Computed values

## a-InGaZnO4, Zn atom (neighbours O at 1.91, 1.97, 2.04 and 2.12 Å; nearest metal Ga at 3.00 Å; 7.98 Å from the defect) at an O vacancy holding one H (charge 0; as H on metal; the missing O was bonded to 3 In and 1 Zn; nearest metals In at 2.1 Å, Zn at 2.3 Å, In at 2.5 Å, In at 2.8 Å and Ga at 3.0 Å)
LAK on r2SCAN geometries results
remark: not checked against measurements; a learned potential made the glass; the isotropic part lacks core polarization; this form is never the stable one in HSE06
A_iso(⁶⁷Zn): 22.5 MHz
principal ⁶⁷Zn hyperfine coupling constant of smallest magnitude: 21.3 MHz
principal ⁶⁷Zn hyperfine coupling constant of intermediate magnitude: 21.6 MHz
principal ⁶⁷Zn HFCC (largest in magnitude): 24.8 MHz